Relaxed structures from a DFT study of these cases:
- an O vacancy with added 2 H near the interface of amorphous La2O3 on amorphous SiO2
- an O vacancy near the interface of amorphous La2O3 on amorphous SiO2

They can include metastable forms and reference structures, such as a clean host or a free molecule. Learned potentials proposed many of the starting structures, and made any amorphous part.

A periodic cell (H2La36O123Si35), relaxed in HSE06:
196
Lattice="11 0 0 0 11 0 0 0 26.0342" pbc="T T T"
La 4.944 10.502 0.046
Si 1.383 3.897 0.072
O 5.674 8.149 0.259
O 1.009 8.232 0.288
La 1.348 0.872 0.464
O 7.429 10.806 0.576
O 9.984 0.433 0.836
La 8.769 3.036 0.811
O 2.753 3.362 0.838
O 0.149 3.244 0.889
La 10.369 6.513 0.889
O 3.063 10.5 1.074
La 2.861 7.159 1.396
O 6.088 3.409 1.543
O 8.883 4.954 2.253
O 5.425 10.731 2.412
O 9.418 8.211 2.49
La 7.228 9.087 2.55
O 0.987 6.276 2.577
La 6.524 5.465 2.747
O 1.267 0.832 2.934
O 8.567 2.052 2.885
O 4.156 5.795 2.92
La 10.075 0.042 3.293
La 2.734 3.991 3.3
O 3.027 8.415 3.34
La 6.291 1.745 3.364
La 3.234 10.678 3.434
O 3.89 2.23 4.133
O 6.39 7.552 4.064
La 9.532 3.867 4.307
La 10.968 7.463 4.25
O 6.868 4.178 4.478
O 7.963 10.2 4.463
O 0.957 3.796 4.796
O 0.15 9.678 4.876
O 10.202 1.625 5.042
La 4.018 7.184 4.965
La 1.406 1.617 5.586
O 6.462 1.635 5.633
O 3.564 4.955 5.58
O 9.84 5.817 5.646
O 1.723 7.334 5.983
O 2.932 10.721 6.012
La 7.408 8.484 6.14
La 5.342 3.57 6.196
La 8.455 0.921 6.387
La 1.465 5.135 6.761
O 5.255 8.16 6.924
La 1.239 9.437 6.951
O 8.794 3.053 7.536
O 1.605 2.736 7.602
O 7.304 10.297 7.609
O 10.59 0.194 7.849
La 4.808 10.424 7.822
La 8.819 5.603 7.856
O 8.868 7.924 7.88
O 6.264 4.93 8.016
O 5.058 1.973 8.254
O 10.947 5.134 8.591
O 2.815 9.375 8.571
O 2.917 5.314 8.831
La 10.629 2.567 8.994
La 4.74 6.831 9.091
La 7.059 2.944 9.19
La 9.254 9.838 9.214
La 3.217 2.871 9.311
O 5.174 9.209 9.901
O 8.857 1.348 10.038
O 8.49 4.63 10.097
La 1.175 5.792 10.467
O 0.129 8.845 10.548
O 1.18 3.473 10.629
O 2.701 1.036 10.791
La 2.449 9.614 10.764
O 6.026 6.617 11.143
O 3.09 7.194 11.089
O 8.428 9.804 11.446
O 6.606 2.676 11.499
O 4.114 3.808 11.472
La 6.308 8.89 11.757
La 7.929 5.301 12.101
La 8.463 1.169 12.223
H 6.097 0.312 12.444
Si 5.356 3.221 12.351
La 2.074 2.423 12.494
O 10.659 6.259 12.595
La 10.204 8.755 12.683
H 4.457 10.079 12.717
La 4.192 6.108 12.794
O 0.038 1.483 12.985
O 1.881 4.966 13.137
O 1.461 9.641 13.053
O 4.648 1.999 13.198
O 5.865 4.467 13.235
O 8.811 3.379 13.261
O 8.132 7.548 13.358
Si 4.845 0.377 13.512
Si 0.552 5.619 13.792
O 5.643 7.705 13.918
O 9.518 10.727 13.989
O 3.288 0.277 14.193
Si 10.624 0.815 14.41
Si 2.064 10.225 14.417
Si 7.102 7.71 14.609
O 5.891 0.188 14.75
Si 9.444 3.514 14.727
O 10.688 4.576 14.698
O 1.003 6.86 14.819
O 0.905 0.117 15.167
O 9.986 2.074 15.272
O 2.589 8.931 15.278
O 3.52 6.346 15.41
O 7.369 9.111 15.4
O 8.259 4.066 15.716
O 7.395 6.554 15.714
Si 2.253 7.408 15.683
Si 6.666 10.448 15.948
O 5.628 4.75 16.239
Si 7.23 5.111 16.396
O 7.77 0.438 16.61
Si 4.219 5.428 16.614
O 3.094 4.327 16.997
O 5.554 10.084 17.055
O 2.075 7.414 17.294
O 0.98 2.856 17.738
O 4.443 6.455 17.844
Si 8.274 1.134 17.973
O 7.602 5.138 17.988
O 9.881 1.323 18.078
O 7.562 2.567 18.221
Si 2.388 3.498 18.191
Si 3.278 7.451 18.393
O 3.431 2.336 18.592
O 3.871 8.911 18.638
Si 5.193 9.818 18.587
Si 10.749 2.52 18.742
O 9.77 3.806 18.903
Si 8.151 3.92 18.904
O 7.851 0.243 19.229
O 4.856 0.215 19.33
O 6.46 9.073 19.307
O 1.974 4.439 19.453
Si 3.785 1.316 19.792
O 2.739 6.898 19.781
Si 7.634 9.907 20.059
O 0.34 2.133 20.207
O 2.448 0.561 20.287
O 9.075 9.194 20.26
O 7.663 4.056 20.439
Si 2.497 5.507 20.542
O 4.412 2.223 20.982
Si 1.112 1.012 21.094
O 3.881 4.88 21.086
O 0.357 8.189 21.193
O 0.088 10.782 21.191
Si 10.293 9.394 21.331
O 6.999 10.335 21.473
O 1.506 5.917 21.765
Si 4.411 3.576 21.858
Si 7.467 3.83 22.019
Si 1.378 7.484 22.236
O 2.903 8.087 22.194
O 5.888 3.89 22.384
O 1.64 1.576 22.518
O 8.001 2.377 22.528
O 9.593 9.394 22.771
O 8.159 5.011 22.857
Si 6.357 10.148 22.905
O 4.806 9.71 22.968
O 3.505 3.364 23.181
Si 3.913 8.417 23.391
O 6.376 0.569 23.683
O 0.88 7.806 23.734
O 7.198 9.056 23.743
Si 2.474 2.212 23.763
O 4.939 7.247 23.795
Si 7.566 1.677 23.936
O 9 7.144 24.045
Si 8.777 8.721 23.957
Si 8.305 5.699 24.312
O 8.82 0.88 24.594
O 1.385 3.002 24.683
O 0.981 10.386 24.733
O 3.395 1.357 24.774
O 3.088 8.771 24.752
Si 1.386 8.878 24.908
O 7.01 2.736 24.983
O 6.859 5.995 25.021
Si 5.515 6.885 25.293
O 9.2 4.938 25.367
O 9.223 9.333 25.375
La 4.874 3.572 25.706
Si 8.862 10.845 25.892
O 1.367 5.471 25.961
O 4.514 5.836 25.99

A periodic cell (H2La36O123Si35), relaxed in HSE06:
196
Lattice="11 0 0 0 11 0 0 0 26.0342" pbc="T T T"
Si 1.378 3.875 0.075
La 4.948 10.474 0.057
O 5.663 8.13 0.261
O 0.999 8.209 0.301
La 1.339 0.855 0.486
O 7.428 10.765 0.57
O 9.986 0.391 0.848
La 8.761 3.013 0.795
O 2.744 3.334 0.841
O 0.142 3.216 0.884
La 10.361 6.501 0.91
O 3.069 10.506 1.094
La 2.855 7.103 1.407
O 6.089 3.356 1.537
O 8.866 4.932 2.236
O 5.429 10.669 2.42
O 9.428 8.224 2.507
O 0.96 6.262 2.595
La 7.208 9.03 2.569
La 6.513 5.404 2.76
O 1.246 0.779 2.948
O 8.577 2.011 2.856
O 4.146 5.742 2.915
La 2.744 3.91 3.317
O 3.051 8.374 3.344
La 10.052 10.979 3.304
La 6.303 1.688 3.365
La 3.235 10.644 3.438
O 3.886 2.116 4.077
O 6.392 7.484 4.083
La 9.546 3.818 4.27
La 10.957 7.447 4.279
O 6.877 4.088 4.465
O 7.951 10.149 4.474
O 0.943 3.703 4.772
O 0.184 9.665 4.926
La 4.006 7.117 4.969
O 10.147 1.575 5.062
La 1.357 1.514 5.588
O 6.42 1.54 5.633
O 3.546 4.878 5.555
O 9.842 5.749 5.636
O 1.712 7.277 5.973
La 5.354 3.506 6.215
La 7.384 8.442 6.171
O 2.914 10.69 6.152
La 8.415 0.876 6.419
La 1.413 5.063 6.73
O 5.24 8.145 6.924
La 1.254 9.347 7.027
O 1.588 2.674 7.569
O 8.738 2.947 7.619
O 7.259 10.257 7.653
La 8.739 5.518 7.841
La 4.806 10.435 7.849
O 10.567 0.118 7.892
O 6.332 4.761 7.944
O 8.835 7.865 7.904
O 5.059 1.932 8.271
O 10.868 5.019 8.552
O 2.878 8.953 8.587
O 2.851 5.266 8.75
La 10.63 2.475 8.972
La 4.464 6.998 9.07
La 3.204 2.883 9.266
La 7.022 2.891 9.298
La 9.213 9.786 9.265
O 5.046 9.461 10.02
O 8.868 1.354 10.1
O 8.363 4.649 10.154
La 1.058 5.775 10.423
O 1.147 3.462 10.608
O 0.055 8.814 10.569
O 2.614 1.018 10.71
La 2.517 9.577 10.821
O 2.937 7.062 10.941
O 5.93 6.809 11.134
O 4.111 3.68 11.454
O 8.386 9.876 11.528
O 6.472 2.362 11.676
La 6.21 8.95 11.842
La 7.934 5.425 12.136
La 8.545 1.208 12.281
La 2.045 2.429 12.408
Si 5.333 3.226 12.418
H 3.966 8.817 12.522
O 10.633 6.263 12.593
La 4.149 6.277 12.749
La 10.201 8.787 12.702
O 0.001 1.55 13.007
O 5.903 4.575 13.08
O 1.874 4.985 13.11
O 1.417 9.741 13.076
O 8.792 3.462 13.282
O 8.196 7.577 13.413
O 4.578 2.291 13.571
Si 0.554 5.632 13.774
O 5.721 7.635 14.016
O 9.576 10.751 14.074
O 3.403 0.151 14.214
Si 10.655 0.875 14.449
Si 2.064 10.233 14.442
O 6.085 0.359 14.646
Si 4.62 1.113 14.683
Si 9.45 3.57 14.739
O 10.711 4.602 14.713
Si 7.174 7.732 14.664
O 0.997 6.879 14.804
O 0.996 0.252 15.175
O 9.979 2.124 15.294
O 2.506 8.957 15.348
O 3.514 6.385 15.393
O 7.413 9.19 15.37
O 8.286 4.127 15.748
Si 2.229 7.41 15.698
O 7.519 6.65 15.828
Si 6.768 10.539 15.911
H 4.379 1.671 16.015
O 5.684 4.835 16.186
Si 7.28 5.185 16.434
Si 4.257 5.474 16.571
O 7.86 0.45 16.675
O 5.531 10.25 16.916
O 3.162 4.343 16.957
O 2.084 7.38 17.317
O 1.002 2.94 17.735
O 4.488 6.485 17.811
Si 8.337 1.18 18.03
O 7.606 5.176 18.033
O 9.941 1.37 18.121
O 7.607 2.609 18.214
Si 2.423 3.567 18.168
Si 3.329 7.48 18.367
O 3.915 8.961 18.5
Si 5.214 9.9 18.457
O 3.432 2.383 18.593
Si 10.796 2.588 18.764
O 9.796 3.857 18.936
Si 8.174 3.954 18.927
O 6.526 9.168 19.1
O 4.865 0.261 19.256
O 7.902 0.34 19.322
O 2.031 4.55 19.399
Si 3.793 1.341 19.772
O 2.875 6.972 19.803
Si 7.638 9.93 20.012
O 0.413 2.2 20.217
O 9.078 9.214 20.226
O 2.466 0.568 20.267
O 7.668 4.056 20.454
Si 2.561 5.571 20.529
O 4.426 2.227 20.971
Si 1.136 1.028 21.083
O 3.907 4.886 21.095
O 0.077 10.823 21.146
O 0.371 8.232 21.182
Si 10.294 9.427 21.303
O 6.9 10.204 21.411
O 1.535 5.966 21.725
Si 4.423 3.572 21.862
Si 7.48 3.821 22.032
Si 1.382 7.519 22.231
O 2.903 8.128 22.212
O 5.901 3.866 22.397
O 1.662 1.547 22.521
O 8.039 2.375 22.529
O 9.587 9.422 22.741
O 8.167 5.008 22.858
Si 6.355 10.111 22.893
O 4.801 9.712 23.047
O 3.505 3.355 23.174
Si 3.908 8.408 23.426
O 6.42 0.551 23.622
O 0.872 7.809 23.73
O 7.213 9.032 23.726
Si 2.483 2.199 23.767
O 4.928 7.223 23.8
Si 7.588 1.661 23.925
Si 8.796 8.714 23.93
O 9.034 7.14 24.001
Si 8.328 5.707 24.305
O 8.833 0.873 24.611
O 1.389 2.99 24.679
O 0.992 10.373 24.747
O 3.412 1.354 24.777
O 3.08 8.734 24.79
Si 1.38 8.86 24.926
O 7.006 2.71 24.968
O 6.888 6.02 25.015
Si 5.521 6.865 25.294
O 9.214 4.937 25.361
O 9.237 9.316 25.353
La 4.868 3.529 25.712
Si 8.865 10.816 25.897
O 1.365 5.451 25.977
O 4.539 5.799 25.991

A periodic cell (La36O123Si35, charge +2), relaxed in r2SCAN:
194
Lattice="11 0 0 0 11 0 0 0 26.0342" pbc="T T T"
La 4.737 10.563 0.031
O 4.648 5.868 0.222
O 5.689 8.258 0.177
O 0.814 8.183 0.304
La 1.195 0.948 0.389
O 7.287 10.963 0.545
La 8.554 3.066 0.717
O 9.85 0.48 0.819
O 0.002 3.385 0.832
O 2.611 3.45 0.753
La 10.17 6.464 0.899
O 2.835 10.535 1.095
La 2.648 6.997 1.386
O 5.904 3.201 1.486
O 8.529 4.999 2.22
La 7.152 9.001 2.261
O 5.223 10.593 2.408
O 0.731 6.071 2.583
O 9.45 8.305 2.619
La 6.074 5.263 2.729
O 8.506 2.142 2.833
O 1.209 1.207 2.923
O 3.752 5.583 3.146
La 2.153 3.829 3.179
La 9.964 0.149 3.256
O 2.45 8.286 3.311
La 6.363 1.424 3.405
La 2.91 10.543 3.45
O 6.192 7.515 3.799
O 7.835 10.368 4.1
La 0.15 7.641 4.216
La 9.17 3.964 4.303
O 6.692 3.902 4.483
O 3.266 2.566 4.82
O 0.52 10.04 4.831
O 9.89 1.754 5.035
O 0.59 4.008 4.978
La 3.927 7.364 5.079
La 1.085 1.699 5.649
O 6.144 1.238 5.709
La 7.515 8.284 5.711
O 3.411 9.868 5.803
O 9.136 6.655 5.931
La 5.141 3.394 6.239
O 1.595 7.377 6.196
O 3.892 5.464 6.442
La 8.338 0.973 6.546
O 5.487 7.985 6.827
La 1.613 5.064 6.968
La 1.422 9.587 7.003
O 7.675 9.953 7.451
La 5.055 10.333 7.544
O 8.572 3.085 7.631
O 10.589 0.206 7.667
O 1.401 2.69 7.67
O 6.344 4.825 8.204
La 8.685 5.728 8.218
O 5.12 1.907 8.305
O 2.868 10.676 8.537
O 10.951 5.158 8.661
La 4.778 6.381 8.768
La 10.412 2.698 9.089
O 3.002 4.823 9.056
La 9.388 9.838 9.228
La 3.005 2.129 9.305
La 6.864 2.915 9.502
O 8.329 7.643 9.539
O 5.061 9.034 9.725
O 8.667 1.184 9.94
O 8.69 4.247 10.288
O 0.438 8.885 10.383
La 1.38 5.549 10.582
La 2.845 9.544 10.676
O 1.159 3.141 10.753
O 3.209 6.986 11.042
O 6.141 6.113 11.083
O 2.861 0.854 11.23
La 6.767 8.346 11.153
O 8.738 9.822 11.545
O 6.421 2.073 11.945
La 8.502 1.024 12.219
La 8.223 5.219 12.248
O 4.129 3.357 12.42
La 10.583 8.701 12.486
O 10.788 6.22 12.578
La 1.994 2.29 12.678
La 4.435 5.876 12.733
O 10.882 0.763 12.944
O 1.923 9.515 12.985
Si 5.556 2.901 13.053
O 1.933 4.86 13.101
O 9.148 3.179 13.233
O 8.45 7.576 13.208
O 6.305 4.304 13.369
O 5.941 7.67 13.674
Si 0.67 5.582 13.791
O 3.901 10.873 14.289
Si 7.368 7.623 14.426
Si 2.466 10.061 14.38
O 6.822 0.011 14.49
Si 10.8 0.609 14.54
O 5.272 2.005 14.453
Si 9.668 3.403 14.734
O 10.787 4.585 14.732
O 9.497 10.583 14.732
O 1.153 6.82 14.78
O 1.272 0.05 15.029
Si 5.276 0.466 14.982
O 10.41 2.022 15.252
O 3.716 6.29 15.299
O 7.628 6.283 15.329
O 2.772 8.817 15.353
O 7.71 8.829 15.509
Si 8.021 10.398 15.465
O 8.407 3.817 15.678
Si 2.424 7.285 15.661
O 5.766 4.645 16.127
Si 7.377 4.969 16.219
Si 4.395 5.379 16.527
O 5.245 10.953 16.548
O 8.091 0.234 16.842
O 3.209 4.331 16.867
O 2.266 7.242 17.271
O 0.969 3.086 17.707
O 4.678 6.423 17.735
O 7.709 5.166 17.809
O 4.093 9.017 18.041
Si 5.178 10.216 18.03
Si 8.417 1.183 18.123
O 7.656 2.611 18.108
Si 2.399 3.71 18.122
O 10.018 1.413 18.192
Si 3.564 7.51 18.242
O 6.576 9.553 18.594
O 3.34 2.523 18.655
Si 10.821 2.694 18.787
Si 8.161 3.991 18.829
O 9.775 3.915 18.969
O 4.757 0.363 19.086
O 2.037 4.837 19.228
O 7.917 0.531 19.509
Si 3.712 1.393 19.736
O 3.174 7.144 19.756
Si 7.497 10.021 19.869
O 2.405 0.568 20.223
O 0.487 2.345 20.227
O 8.925 9.278 20.182
O 7.545 4.143 20.321
Si 2.631 5.757 20.415
Si 1.085 1.067 21.037
O 4.372 2.204 20.982
O 3.854 4.894 21.022
O 0.282 8.363 21.134
O 10.932 10.941 21.054
Si 10.164 9.529 21.236
O 6.54 9.966 21.178
O 1.556 6.148 21.568
Si 4.365 3.594 21.808
Si 7.416 3.925 21.916
Si 1.306 7.649 22.17
O 2.814 8.296 22.228
O 5.845 3.913 22.339
O 8.037 2.508 22.437
O 1.612 1.516 22.505
O 8.09 5.141 22.729
O 9.514 9.51 22.714
Si 6.248 10.069 22.75
O 3.442 3.392 23.139
O 4.723 9.746 23.206
O 6.468 0.558 23.329
Si 3.778 8.452 23.496
O 7.13 8.984 23.557
Si 2.4 2.244 23.711
O 0.775 7.843 23.687
Si 7.526 1.719 23.768
O 4.7 7.185 23.895
Si 8.705 8.767 23.876
O 9.004 7.201 24.042
Si 8.25 5.764 24.212
O 8.758 0.985 24.556
O 1.273 3.04 24.6
O 3.299 1.406 24.772
O 6.844 2.703 24.833
O 0.81 10.373 24.769
O 6.799 6.062 24.912
O 2.932 8.773 24.86
Si 1.221 8.859 24.937
O 9.089 4.929 25.271
Si 5.478 6.919 25.326
O 9.015 9.409 25.333
La 4.773 3.557 25.611
Si 8.723 10.938 25.838
O 1.258 5.547 25.856
Si 1.244 3.967 25.996

A periodic cell (La36O123Si35, charge +1, net moment 1 μB), relaxed in r2SCAN:
194
Lattice="11 0 0 0 11 0 0 0 26.0342" pbc="T T T"
La 4.747 10.579 0.065
O 4.67 5.859 0.185
O 5.676 8.265 0.171
O 0.834 8.196 0.307
La 1.193 0.987 0.391
O 7.291 10.961 0.517
O 2.608 3.485 0.74
O 9.845 0.51 0.821
La 8.554 3.09 0.766
O -0.001 3.431 0.798
La 10.17 6.455 0.874
O 2.836 10.604 1.104
La 2.68 6.962 1.341
O 5.917 3.205 1.484
O 8.531 5.006 2.245
La 7.178 9.011 2.265
O 5.226 10.628 2.405
O 0.785 6.069 2.513
O 9.408 8.226 2.486
La 6.079 5.271 2.743
O 1.199 1.284 2.882
O 8.49 2.159 2.859
O 3.759 5.579 3.121
La 2.129 3.819 3.197
O 2.487 8.325 3.229
La 9.962 0.267 3.272
La 6.363 1.447 3.441
La 2.911 10.601 3.462
O 6.194 7.515 3.793
La 0.252 7.763 4.043
O 7.877 10.353 4.088
La 9.139 4.082 4.442
O 6.63 3.9 4.496
O 3.258 2.49 4.802
O 0.587 10.104 4.755
O 0.588 4.028 4.988
O 9.869 1.804 5.085
La 3.914 7.351 5.065
O 6.154 1.228 5.727
La 1.068 1.7 5.701
La 7.509 8.197 5.717
O 3.442 9.796 5.782
O 8.93 6.327 5.896
O 1.503 7.339 5.95
La 5.107 3.39 6.265
O 3.825 5.445 6.43
La 8.337 0.942 6.578
O 5.527 7.927 6.801
La 1.545 5.154 6.978
La 1.469 9.522 7.009
O 7.684 9.894 7.427
La 5.048 10.296 7.545
O 10.599 0.124 7.636
O 8.52 3.077 7.645
O 1.343 2.736 7.68
O 6.261 4.774 8.226
La 8.579 5.681 8.245
O 5.097 1.871 8.3
O 2.852 10.739 8.479
O 10.869 5.149 8.681
La 4.687 6.394 8.787
La 10.38 2.739 9.113
O 3.008 4.767 9.107
La 9.389 9.809 9.24
La 2.968 2.13 9.282
La 6.805 2.879 9.513
O 8.298 7.641 9.55
O 5.061 9.066 9.729
O 8.645 1.156 9.917
O 8.635 4.2 10.314
La 1.384 5.607 10.55
O 0.368 8.911 10.459
La 2.81 9.502 10.605
O 1.113 3.168 10.759
O 6.162 6.105 11.132
O 3.247 6.978 11.108
O 2.813 0.851 11.2
La 6.745 8.344 11.164
O 8.702 9.821 11.57
O 6.4 2.036 11.977
La 8.501 1.025 12.194
La 8.215 5.217 12.257
O 4.126 3.335 12.482
La 10.567 8.719 12.529
La 1.969 2.292 12.646
O 10.783 6.225 12.589
La 4.434 5.857 12.757
O 10.871 0.743 12.949
O 1.944 9.504 12.974
Si 5.561 2.881 13.091
O 1.94 4.869 13.107
O 9.154 3.167 13.241
O 8.435 7.574 13.225
O 6.324 4.277 13.399
O 5.926 7.668 13.727
Si 0.672 5.582 13.789
O 3.922 10.858 14.294
Si 7.363 7.618 14.446
Si 2.481 10.053 14.365
Si 10.81 0.601 14.544
O 5.297 1.993 14.502
O 6.836 10.99 14.503
Si 9.678 3.394 14.736
O 10.795 4.578 14.736
O 1.149 6.814 14.798
O 9.518 10.566 14.761
O 1.287 0.046 15.021
Si 5.291 0.447 14.992
O 10.421 2.014 15.259
O 3.717 6.29 15.315
O 7.641 6.275 15.343
O 2.771 8.817 15.359
O 7.725 8.816 15.539
Si 8.036 10.384 15.476
O 8.419 3.806 15.691
Si 2.423 7.286 15.666
O 5.771 4.644 16.143
Si 7.386 4.958 16.221
Si 4.402 5.383 16.536
O 5.258 10.935 16.56
O 8.099 0.226 16.853
O 3.217 4.337 16.886
O 2.269 7.247 17.28
O 0.978 3.086 17.716
O 4.685 6.428 17.746
O 7.719 5.159 17.813
Si 5.191 10.21 18.039
Si 8.428 1.176 18.128
O 7.666 2.603 18.115
Si 2.407 3.712 18.135
O 4.096 9.02 18.062
O 10.028 1.408 18.2
Si 3.567 7.511 18.248
O 6.587 9.543 18.601
O 3.35 2.525 18.664
Si 10.831 2.689 18.793
Si 8.169 3.985 18.832
O 9.784 3.908 18.979
O 4.779 0.366 19.091
O 2.038 4.835 19.246
O 7.929 0.525 19.516
Si 3.731 1.394 19.74
O 3.177 7.145 19.762
Si 7.512 10.012 19.871
O 2.424 0.565 20.22
O 0.501 2.339 20.23
O 8.944 9.271 20.169
O 7.547 4.142 20.318
Si 2.643 5.758 20.426
Si 1.103 1.06 21.036
O 4.393 2.205 20.983
O 3.876 4.896 21.012
O 10.954 10.931 21.041
O 0.29 8.352 21.131
Si 10.178 9.524 21.229
O 6.561 9.952 21.18
O 1.581 6.154 21.589
Si 4.381 3.598 21.808
Si 7.43 3.937 21.916
Si 1.32 7.66 22.178
O 2.82 8.325 22.223
O 5.859 3.918 22.34
O 8.064 2.531 22.442
O 1.632 1.508 22.501
O 8.101 5.169 22.705
O 9.519 9.52 22.7
Si 6.266 10.083 22.752
O 3.445 3.401 23.125
O 4.737 9.77 23.193
O 6.493 0.579 23.3
Si 3.785 8.484 23.493
O 7.145 9.002 23.567
Si 2.414 2.248 23.707
O 0.786 7.867 23.69
Si 7.547 1.733 23.77
O 4.699 7.208 23.88
Si 8.723 8.782 23.876
O 9.028 7.215 24.026
Si 8.26 5.783 24.193
O 8.778 0.988 24.54
O 1.28 3.041 24.583
O 3.319 1.422 24.766
O 6.856 2.708 24.833
O 0.813 10.394 24.77
O 6.811 6.104 24.874
O 2.942 8.806 24.856
Si 1.231 8.883 24.946
O 9.077 4.931 25.252
Si 5.485 6.934 25.306
O 9.048 9.427 25.324
La 4.782 3.546 25.626
O 1.274 5.567 25.775
Si 8.735 10.953 25.832
Si 1.251 3.995 25.966

A periodic cell (H2La36O123Si35, charge +4), relaxed in r2SCAN:
196
Lattice="11 0 0 0 11 0 0 0 26.0342" pbc="T T T"
O 5.727 8.259 0.185
O 4.681 5.881 0.276
O 0.797 8.139 0.272
La 1.226 0.906 0.376
O 7.308 10.994 0.529
La 8.544 3.037 0.653
O 9.865 0.518 0.788
O 2.657 3.364 0.75
O 0.033 3.514 0.844
La 10.296 6.286 0.758
O 2.853 10.456 1.082
O 5.958 3.246 1.448
La 2.693 7.124 1.368
O 8.572 5.039 2.151
La 7.156 9.082 2.239
O 5.245 10.642 2.385
O 0.786 6.116 2.549
La 6.099 5.319 2.657
O 8.517 2.168 2.798
O 1.243 1.195 2.922
O 9.446 8.606 2.869
La 2.169 3.944 3.118
La 9.966 0.129 3.236
O 3.789 5.656 3.165
O 2.463 8.347 3.338
La 6.364 1.487 3.364
La 2.961 10.59 3.426
O 6.215 7.576 3.778
La 9.199 3.972 4.19
La 0.158 7.687 4.205
O 7.787 10.527 4.159
O 6.716 3.929 4.433
O 3.278 2.688 4.793
O 0.515 10.111 4.904
O 9.921 1.811 5.008
O 0.607 4.083 4.953
La 3.952 7.42 5.061
La 1.117 1.761 5.557
La 7.547 8.378 5.647
O 6.066 1.286 5.739
O 3.404 9.961 5.843
O 9.203 6.832 5.996
La 5.131 3.446 6.154
O 1.623 7.443 6.226
La 8.302 0.997 6.426
O 3.916 5.546 6.499
O 5.498 8.072 6.8
La 1.633 5.106 6.924
La 1.416 9.646 6.995
O 7.671 10.029 7.467
La 5.056 10.392 7.515
O 1.468 2.716 7.641
O 8.524 3.065 7.65
O 10.527 0.358 7.776
O 6.438 4.969 8.153
La 8.758 5.86 8.198
O 5.079 2.034 8.344
O 10.989 5.164 8.633
O 2.868 10.748 8.636
La 4.806 6.44 8.682
La 10.397 2.673 8.998
O 3.026 4.805 9.119
La 9.344 9.938 9.222
La 2.996 2.182 9.264
La 6.903 3.069 9.396
O 8.361 7.689 9.607
O 5.037 8.973 9.715
O 8.619 1.29 10.042
O 8.727 4.323 10.269
O 0.443 8.9 10.372
La 1.365 5.565 10.544
La 2.839 9.397 10.623
O 1.194 3.057 10.786
O 6.137 6.123 11.114
O 3.166 7.013 11.087
La 6.778 8.359 11.162
O 3.334 0.86 11.506
O 8.725 9.921 11.566
H 5.101 1.311 11.678
O 5.916 1.743 12.036
La 8.467 1.067 12.248
La 8.295 5.276 12.219
H 3.574 0.475 12.364
La 10.573 8.774 12.469
O 10.729 6.28 12.567
La 4.461 5.899 12.723
La 1.767 2.516 12.813
O 10.855 0.709 12.935
O 3.978 3.38 12.852
O 1.99 9.593 12.929
O 1.841 4.912 13.05
O 9.287 3.192 13.158
O 6.457 4.043 13.177
O 8.427 7.65 13.165
Si 5.427 2.835 13.273
O 5.933 7.623 13.693
Si 0.61 5.66 13.783
O 3.93 10.898 14.275
Si 7.38 7.609 14.414
Si 2.487 10.067 14.37
Si 10.798 0.575 14.543
O 6.819 10.95 14.51
O 5.342 1.983 14.68
Si 9.694 3.406 14.701
O 10.787 4.619 14.733
O 1.126 6.886 14.748
O 9.498 10.566 14.757
O 1.278 0.031 15.015
Si 5.301 0.403 15.073
O 10.472 2.034 15.196
O 7.697 6.216 15.218
O 3.667 6.256 15.256
O 2.806 8.81 15.311
O 7.724 8.776 15.528
Si 8.025 10.35 15.496
O 8.386 3.756 15.594
Si 2.416 7.289 15.644
O 5.757 4.672 15.981
Si 7.378 4.934 16.149
Si 4.372 5.341 16.475
O 5.241 10.848 16.591
O 3.22 4.26 16.82
O 8.076 0.191 16.859
O 2.255 7.229 17.245
O 0.983 3.018 17.677
O 7.689 5.115 17.735
O 4.657 6.367 17.692
Si 8.411 1.146 18.139
O 7.649 2.572 18.091
Si 2.413 3.649 18.093
O 4.091 8.952 18.064
Si 5.181 10.138 18.089
O 10.011 1.377 18.175
Si 3.552 7.45 18.235
O 3.366 2.476 18.636
O 6.587 9.487 18.62
Si 10.823 2.661 18.76
Si 8.16 3.963 18.787
O 9.777 3.892 18.898
O 4.756 0.302 19.115
O 2.036 4.788 19.18
O 7.909 0.492 19.519
Si 3.707 1.349 19.735
O 3.161 7.078 19.74
Si 7.512 9.974 19.886
O 2.383 0.542 20.203
O 0.473 2.328 20.21
O 8.941 9.242 20.188
O 7.555 4.142 20.279
Si 2.602 5.695 20.392
Si 1.071 1.05 21.023
O 4.36 2.154 20.987
O 3.813 4.831 21.013
O 0.316 8.357 21.119
O 10.915 10.93 21.063
Si 10.179 9.502 21.238
O 6.55 9.912 21.189
O 1.526 6.101 21.538
Si 4.359 3.55 21.798
Si 7.41 3.926 21.874
Si 1.317 7.605 22.146
O 2.842 8.213 22.227
O 5.84 3.9 22.301
O 8.03 2.511 22.407
O 1.614 1.5 22.488
O 8.06 5.161 22.688
O 9.531 9.457 22.719
Si 6.257 10.03 22.755
O 3.467 3.346 23.155
O 4.733 9.701 23.227
O 6.474 0.527 23.318
Si 3.794 8.395 23.497
O 7.141 8.956 23.578
Si 7.523 1.707 23.728
Si 2.415 2.194 23.7
O 0.776 7.804 23.665
O 4.731 7.145 23.92
Si 8.718 8.744 23.892
O 9.007 7.175 24.103
Si 8.246 5.733 24.183
O 8.766 0.995 24.526
O 1.293 2.984 24.613
O 3.306 1.34 24.759
O 6.832 2.682 24.801
O 0.828 10.342 24.764
O 6.814 6.004 24.946
O 2.933 8.717 24.857
Si 1.222 8.82 24.905
O 9.117 4.847 25.181
Si 5.514 6.907 25.348
O 9.03 9.416 25.337
La 4.8 3.59 25.564
O 1.419 5.517 25.82
Si 8.742 10.953 25.81
Si 1.325 3.936 25.982
La 4.744 10.567 25.999
